DFT results

PBEsol run on PtGe2 (space group Fm-3m) finished: ΔH_f = -0.35 eV per atom
r2SCAN run on BaLaBiSeS3 (space group Pnma) finished: ΔH_f = -1.80 eV per atom
r2SCAN run on Rb4Sb2O5 (space group C2/m) finished: ΔH_f = -1.63 eV per atom
rev-vdW-DF2 run on SnSb2Br2 (space group R-3m) finished: ΔH_f = -0.42 eV per atom